First-principles data

1. AlVO4 (aluminum vanadate) (space group C2/m), (001) surface, 12.1 Å film: BEEF-vdW E_vac − E_VBM 7.33 eV
2. Ge2LaRu2Sr (space group P4mm), Zn_Ge (site 1 of 2), 1 in 8: PBEsol density of states within about 0.4 eV of the Fermi energy 0.644 states/eV per atom
3. In3Pt2 (space group P-3m1), Ag_Pt, 16.7% Ag: LDA density of states within about 0.4 eV of the Fermi energy 0.276 states/eV per atom
4. Br3ClCs2I2Ta (space group Fmm2): r2SCAN mass density 4.715 g/cm^3, average nearest-neighbor distance 2.876 Å, lattice parameter a 10.99 Å, b lattice parameter 11.34 Å, cell parameter along the c axis 11.03 Å, nearest-neighbor distance averaged over Cl atoms 2.382 Å
5. AlMoPd6 (space group P4/mmm): PBEsol+DMFT maximum PM-phase persistent d-shell moment 0.762 μB, maximum instantaneous local moment of a d shell 1.971 μB
6. TaNbNi2Al4 (space group Cm), (010) surface, 5.6 Å film: r2SCAN specific surface energy 1.99 J m⁻²
7. NOTi4(100) (space group I4_1md), 10.4 Å film: r2SCAN vacuum work function 3.61 eV
8. CdGa2O4 (space group P-42m), Ge substituting for Ga, 1 in 8: PET-OMat-S (machine-learned potential) energy of substitution 0.98 eV
9. FInSe (space group C2/m): LDA cell volume per atom 20.5 Å^3/atom
10. B4Ti3 (space group C2/m), C_B (3-fold site), 1 in 20: MACE-MPA-0 (machine-learned potential) energy of substitution 1.31 eV
11. Na3H2I (space group Immm): HSE06 cell volume per atom 20.5 Å^3/atom
12. HfSeTe (space group P-3m1), atomically thin sheet, 5 layers: LDA (remark: doubtful) vacuum work function 5.05 eV
13. InAl2BP4 (space group Amm2), Be substituting for B, 1 in 4: r2SCAN energy of substitution -1.18 eV
14. Cd2HgSeTe2 (space group Cmc21), (010) surface, 7.8 Å film: TM E_vac − E_VBM 5.37 eV
15. AgPd2RhSc4 (space group R-3m): r2SCAN+D3(BJ) density of states within about 0.2 eV of the Fermi energy 0.558 states/eV per atom
16. BrH3O, V_O⁰ in a sheet, 35-atom cell: HSE06 (remark: doubtful) E_vac − E_VBM 8.07 eV